## gaseous Hf(NMe2)3(OH)⁺, doublet, cation of: tris(dimethylamido)(hydroxo)hafnium
ωB97X-D3(BJ) results
∠(N–Hf–O)_max: 119 degrees